Simulation summary

crystal, space group, system, functional, remark, result
bilayer of GaSe-type GaInTe2 (Te-Ga-In-Te from the bottom) in AbbA BaaB stacking, -, "atomic planes listed from the bottom, A/B/C for anions and a/b/c for cations", rev-vdW-DF2, not checked against measurements, electrostatic potential step Δφ across the slab (vacuum above minus below) -168.2 mV; interlayer shear mode of rigid layers 11.4 1/cm; rigid-layer breathing mode frequency 21.4 1/cm
fcc rhodium(111) electrodes sandwiching roughly 10 Å of melt-quenched Ta₂N, -, "lowest total energy of 3 small trial structures, bottom layer first, close-packed directions parallel, both leads aligned with one another", DFT (r2SCAN), a learned potential made the glass; the film has at least partly crystallized, mean Bader partial charge of Ta in the interlayer 1.15 e; mean Bader partial charge of N in the interlayer -1.74 e
bare Ru(0001), -, "band of the bend of CH bonded to two C and Ru (mixed with the skeletal bend at CH bonded to two C and Ru; the 5th highest in wavenumber of 7 such; one mode per cell) at the reacting site after the step aniline → NHPh* + H* (aniline dissociates at a bond to H), 1.0 nm² cell", rev-vdW-DF2, not checked against measurements; the product may have lower forms, infrared intensity per cell for polarization perpendicular to the surface 0.1 km/mol
interstitial molecular N₂ in amorphous indium gallium oxide (In:Ga = 1:1), -, "relative to N₂ gas with EF at the conduction band minimum, for a void-adjacent site whose q = 0 configuration is molecular N₂ with neither N metal-bound", hybrid DFT (HSE06), a learned potential made the glass; not checked against measurements; without dispersion; one site in one model; includes a lasting rearrangement of the glass, "E_form, charge state 0 1.32 eV"
glassy Al₂SiO₅, -, "reaction Al-O + HBr → Al-Br + H-O of one molecule with one Al-O bond, with the unreacted molecule adjacent to a single typical 1.81 Å bond, target Al 4-fold coordinated by O, leaving O 3-fold by Al at 110° and 115° to the bond", r2SCAN+rVV10, a learned potential made the glass, Bader charge on the attacked Al atom 2.50 e; leaving O Bader charge -1.66 e; Bader charge of the bromine from the molecule -0.08 e; Bader charge on the transferred H atom 0.10 e
rutile TiO₂, -, "iridium replacing titanium (IrTi), charge +3, spin 1, about D2h symmetry, nucleus: Ir with 6 O at 1.88 to 1.89 Å, part of the defect and with the most spin", PBEsol on HSE06 geometries, the ground state is unsure, net spin within the atom's Voronoi cell 0.892 electrons
Ge-I, -, "carbon–bismuth complex (CGe–BiGe), at the measured lattice, charge -1, C3v symmetry, local vibrational mode: the highest of 2, 2-fold degenerate", DFT (r2SCAN), the structure may be metastable in r2SCAN; may depend on the cell's size and k-points, fraction of the mode's kinetic energy localized on the defect's C atom 0.93; fraction of the mode's kinetic energy on a Ge atom 2.02 Å from the defect's C atom (largest fraction among 3 such atoms) 0.02; mode KE fraction on one Ge at 2.02 Å from defect C (2nd highest of 3 values) 0.02; mode KE fraction on one Ge at 2.02 Å from defect C (3rd highest of 3 values) 0.02
hexagonal NbSi₂, P6₂22, "vacancy-assisted cobalt migration, Si-site substitutional–vacancy pair, vacancy also on the Si site", DFT (r2SCAN), not checked against measurements, solute–vacancy binding enthalpy at 0 K (positive when the pair is bound) 0.27 eV
SiN(CH₃)₂* + H* → HN(CH₃)₂* + Si* on an Co/Si-terminated CoSi₂(110) slab, -, -, harmonic transition-state theory on r2SCAN+rVV10//rev-vdW-DF2, "the same calculation in rev-vdW-DF2 missed its lab check on barriers; the saddle is only one stage's, and another may be higher; DFT didn't follow the whole path", "log10 of the forward rate constant in s⁻¹ at 200 °C, per site at unit coverages -4.6; log10 of the forward rate constant in s⁻¹ at 300 °C, per site at unit coverages -1.5; log10 of the forward rate constant in s⁻¹ at 400 °C, per site at unit coverages 0.7; 300 °C reverse rate constant per site at unit coverages, log10(k/s⁻¹) 5.4"
amorphous In-Ga-Zn-O (In:Ga:Zn = 4:1:1), -, "O atom (neighbours Ga at 1.94 Å (which has 5 O), In at 2.11 Å (5 O), In at 2.13 Å (5 O)), defect-free quenched configuration #5, spectral broadening 1 eV, measured ZnO peak used as the energy calibration standard", r2SCAN with a full core hole, such values missed their lab check; a learned potential made the glass, energy position of peak 5 of 5 in the O K-edge X-ray absorption near-edge structure 545.5 eV
aqueous cleavage of the Si-C bond of Si(OH)F2-CH2SiH3 (a cluster model of SiC or SiCO) by HF with H3O⁺, -, "explicit solvation by 3 extra waters, 1 molar etchant in preassociated form, associative channel", ωB97M-V/SMD//B3LYP-D4, this method missed its lab check, "Gibbs free energy of association of the separated reactants into the reactant complex at 25 °C 23.0 kJ mol⁻¹; G(TS1) − G(separated reactants) for Si–F bond formation with H transfer at 25 °C 49.2 kJ mol⁻¹; ΔG of the adduct intermediate with respect to the separate reactants at 25 °C 33.1 kJ mol⁻¹; ΔG(TS2) relative to separated reactants at 25 °C, Si–O forms, Si–C breaks and H transfers 144.3 kJ mol⁻¹; ΔG of the product complex vs. separated reactants (25 °C) -55.9 kJ mol⁻¹"
"Al(CH₃)₂Cl/I-covered γ-TiAl(110) (Al-terminated, 6.6 I/nm²)", -, A = 1.37 nm², RPBE//rev-vdW-DF2, "the same calculation in rev-vdW-DF2 missed its lab check on clean surfaces; the surface itself rearranges; the layer rearranges into a higher form than its reference, and a lower one may exist; an adsorbed state may be short-lived; may include a further rebuilding of the surface", adsorption energy E_ads (negative = bound) 0.16 eV
"Si(100)(2×1) with 0.5 ML OH and 0.5 ML H paired on each dimer, with OH confined to one side of the row", -, "Si atom (in SiH2; bonded to 2 H, and to 2 O of the surface) of the adsorbed product of the step O-H* + O-SiH2Cl* → (O)2SiH2* + HCl (earlier: SiH2Cl2 binds at O-H and loses Cl as HCl), adsorption density 0.85 nm⁻²", r2SCAN+rVV10, "the surface is metastable, as it has a lower form; the product may have lower forms", Si-H bond distance 1.48 Å; minimum Si–O bond distance to the substrate 1.64 Å; distance from Si to the farthest surface O atom bonded to it 1.65 Å; z coordinate relative to the highest non-hydrogen atom of the slab without adsorbate 0.8 Å
amorphous indium zinc oxide with an atomic In:Zn ratio of 5:1, -, "O atom (bonded to 4 In; 2.89 Å from the defect) at interstitial H (charge -1; as H on metal; nearest metals In at 1.7 Å, In at 2.5 Å, In at 3.1 Å, In at 3.3 Å and In at 3.4 Å)", DFT (r2SCAN), "not checked against measurements; a learned potential made the glass; usually not the lowest form at this charge; includes a lasting rearrangement of the glass; without the cell's charged background, about 0.2 eV higher per unit of positive charge; with the core hole its sign may differ", initial-state chemical shift of the O 1s binding energy from its mean in the defect-free film -0.11 eV; defect-induced initial-state shift in the O 1s binding energy of the same atom -0.25 eV
cubic Co, Fm-3m, "Ti_Co-N_i pair, cell with 108 lattice sites, defect–defect distance 1.93 Å, 4 bridging host atoms, N 5-fold coordinated to Co", DFT (r2SCAN), not checked against measurements; r2SCAN overstates cobalt's moment, binding energy (positive for attraction) 0.823 eV
gaseous AlMeBr, -, name: bromo(methyl)aluminium, G0W0@ωB97X-D3(BJ)//ωB97X-D3(BJ), not checked against measurements, "binding energy of the occupied level numbered 1 from the HOMO, degenerate sets counted once 8.0 eV; binding energy of the occupied level numbered 2 from the HOMO, degenerate sets counted once 10.7 eV; binding energy of the occupied level numbered 3 from the HOMO, degenerate sets counted once 10.9 eV; binding energy of the occupied level numbered 4 from the HOMO, degenerate sets counted once 11.1 eV; binding energy of the occupied level numbered 5 from the HOMO, degenerate sets counted once 11.6 eV; binding energy of the occupied level numbered 6 from the HOMO, degenerate sets counted once 13.3 eV"
reaction Ru(dmbd)(CO)3(g) + Al(C2H5)3(g) → RuAl(s) + dmbd(g) + 3 C2H4(g) + 3 CO(g) + 3/2 H2(g), -, "dmbd: 2,3-dimethylbutadiene", rev-vdW-DF2, "this method missed its lab check, putting depositions too far uphill", "reaction energy (electronic) 4.26 eV; ΔG_rxn (200 °C, each gas at 1 bar) -0.58 eV; ΔG_rxn (300 °C, each gas at 1 bar) -1.46 eV; ΔG_rxn (400 °C, each gas at 1 bar) -2.33 eV"
β-Si₃N₄(0001) slab with 6.0 F and 6.0 NH per nm² on its surface, -, "Cl atom (bonded to Ta; Cl-Ta 2.24 Å) of intact adsorbed TaCl5, adsorption density 0.67 nm⁻²", HSE06 ΔSCF on r2SCAN+rVV10 geometries, "its lab check passed, but had no case like this", "Cl 2p3/2 core ionization energy (relative to the vacuum level of the surface with no adsorbate, calibrated using one experimental peak) 205.61 eV"
amorphous Ga-Zn oxide (Ga:Zn = 1:2), -, "O atom (bonded to 1 Ga and 3 Zn; 2.55 Å from the defect) at an O vacancy (charge +2; the missing O was bonded to 1 Ga and 3 Zn; nearest metals Ga at 2.1 Å, Zn at 2.4 Å, Zn at 2.4 Å, Zn at 2.6 Å and Zn at 3.3 Å)", DFT (r2SCAN), such values missed their lab check; a learned potential made the glass; includes a lasting rearrangement of the glass, C_Q(¹⁷O) -1.28 MHz; EFG asymmetry parameter η 0.27
wurtzite AlN, -, "nitrogen–hafnium complex (Nᵢ–Hf_Al), charge +1, C1 but nearly Cs symmetry, local vibrational mode: the only one, mainly a stretch of N-N", DFT (r2SCAN), the structure changed as it relaxed, normalised kinetic energy distribution (KED) weight in the mode for a neighbouring N atom 1.36 Å away from the defect's N 0.51; fraction of the mode's kinetic energy localized on the defect's N atom 0.47; angle between the c axis and the displacement of the defect N atom 82 °
"CH₂NC* → CH₂* + CN* on the Si/Ti-terminated C54-TiSi₂(131) surface, indexed with a < b < c", -, -, RPBE//rev-vdW-DF2, not checked against measurements, "reaction energy relative to isolated adsorbed species, without coadsorbate interactions -0.48 eV"
6-layer stack of BN in Ab Bc Ab Ca Ab Bc stacking, -, "atomic planes listed from the bottom, A/B/C for anions and a/b/c for cations", rev-vdW-DF2, not checked against measurements, lattice constant a (taken from the isolated layer and kept fixed) 2.509 Å; electrostatic potential step Δφ across the slab (vacuum above minus below) 133.1 mV; 2D electric polarization along the upward surface normal 1.178 pC/m
a shorted capacitor of polar (Pca21) Hf0.5Zr0.5O2 (001) between Ta-ended TaN(111) electrodes, -, "8 cation planes thick, ordered alloy, rock-salt TaN strained to fit the film, abrupt single-domain model, polarization counted from cubic fluorite, with 1/2 O added for each outermost cation at its top interface, polarized away from the top interface", LDA on r2SCAN+rVV10 geometries, the same calculation in HSE06 missed its lab check; an electrode reconstructed, n-type SBH (polarization away from the interface) 0.52 eV; electron barrier height for polarization directed toward the interface 1.50 eV; hole barrier Φh at the interface with negative bound polarization charge 3.49 eV; p-type Schottky barrier with polarisation pointing towards the interface 2.51 eV
AuSn, P63/mmc, "NiAs-type structure, in shear on (0001) along [1-100], other stresses relaxed", DFT (r2SCAN), -, initial shear modulus 27.6 GPa
one Se atom on free-standing graphene with a divacancy rebuilt as three pentagons and three heptagons, -, -, rev-vdW-DF2 on r2SCAN+rVV10 geometries, "r2SCAN+rVV10 missed the one such barrier measured; bonds of the sheet break open; the atom probably desorbs more easily than it passes; partly strain, at r2SCAN+rVV10's lattice constant", energy barrier from its landing spot through the sheet to the opposite side 4.80 eV
wurtzite ZnO, P63mc, "P on O's site, neutral, 1 unpaired electron", HSE06 (partly with r2SCAN force constants) + T-matrix, not checked against measurements; leaves out scattering by the defect's spin or reorientation; the change in the bonds probably reaches beyond the atoms calculated, "minimum resonant phonon-scattering frequency, sharp or broad, from the phase shifts δ(ω) 2.4 THz"
amorphous In-Ga-Zn oxide (In:Ga:Zn = 2:1:2), -, "Ga atom (with a share of the trapped electrons; neighbours O at 1.86, 1.90 and 1.93 Å; nearest metal Ga at 2.39 Å; 2.55 Å from the defect) at interstitial H (charge -1; as a hydroxyl; nearest metals Ga at 2.3 Å, Ga at 2.5 Å, Ga at 2.6 Å, Zn at 2.6 Å and In at 2.6 Å)", HSE06 ΔSCF on r2SCAN geometries, "not checked against measurements; a learned potential made the glass; metals trap two of the electrons, and in HSE06 such forms are almost never as stable as charge +1; includes a lasting rearrangement of the glass; without the cell's charged background, about 0.2 eV higher per unit of positive charge", gallium 2p core-level binding energy minus its mean value in the film without defects -0.19 eV
an antiparallel bilayer of MgBr2 on HfSe2 in AbC AcB stacking, -, "sites lettered from the bottom, anions in capitals, strained to a common lattice", optB86b-vdW, not checked against measurements, calculated band gap Eg 0.61 eV
zinc-blende InP, F-43m, "interstitial indium (Inᵢ), ground-state configuration in each charge state", hybrid DFT (HSE06), -, "hydrostatic strain-induced shift in formation energy for charge state q = +2 at ΔV/V = -1.5%, with EF at the valence band maximum 210 meV; hydrostatic strain-induced shift in formation energy for charge state q = +2 at ΔV/V = +1.5%, with EF at the valence band maximum -202 meV; change in defect formation energy at -2% biaxial strain in the (001) plane for charge state +2, with the Fermi level at the VBM 403 meV; change in defect formation energy at +2% biaxial strain in the (001) plane for charge state +2, with the Fermi level at the VBM -2 meV; strain-induced shift in formation energy for charge state q = +2 with EF at the valence band maximum, uniaxial stress along [110], ε = -1% 165 meV; strain-induced shift in formation energy for charge state q = +2 with EF at the valence band maximum, uniaxial stress along [110], ε = +1% 0 meV"
1T-HfS₂, -, silver interstitial defect (Agᵢ), DD-RSH-CAM, -, "nearest-neighbour Ag–S distance, charge state +1 2.64 Å"
short-circuited TiN(111)/Hf₀.₅Zr₀.₅O₂(001)/TiN(111) capacitor with a polar Pca2_1 film and N-terminated electrodes, -, "8 cation planes thick, ordered alloy, rock-salt TiN strained to fit the film, abrupt single-domain model, polarization counted from cubic fluorite, with 1 O added for each outermost cation at its top interface, at the top electrode", PBEsol with a finer k-mesh on r2SCAN+rVV10 geometries, the same calculation in r2SCAN+rVV10 missed its lab check; an electrode reconstructed; sensitive to spin; includes any change in the interface's bonding, Φn(P away from electrode) − Φn(P toward electrode) 1.38 eV
α-Al₂O₃(0001) hydroxylated to 15.3 bridging OH/nm², -, "reaction O-Si(SiCl3)Cl2* + H2O → O-Si(SiCl3)Cl(OH)* + HCl (co-reactant's ligand exchange; following O-H* + Si2Cl6 → O-Si(SiCl3)Cl2* + HCl; the grafted Si is bonded to one O and two OH of the surface; SiCl3 = trichlorosilyl), simulation cell of area 1.37 nm²", r2SCAN+rVV10, this method missed its lab check on barriers; the saddle may be that of another motion, "energy barrier relative to the adsorbed reactants 0.47 eV; barrier height measured from the separated reactants -0.32 eV; Eb,rev from an intermediate state 0.56 eV; effective activation barrier E_eff (maximum height of any state above any preceding state, desorption included) 0.79 eV"